DFT results

a ZnBeSe2(01-18) slab in R3m, no. 160 was studied in r2SCAN+rVV10, where its surface energy equals 0.58 J/m².